Simulation summary

When tetragonal YCo2H4 (I41/a, no. 88) is calculated with r²SCAN, the volume is 8 Å³/atom.

We ran GGA-PBE on GaGeTe (R-3m) and found that its volume is 31 Å³/atom.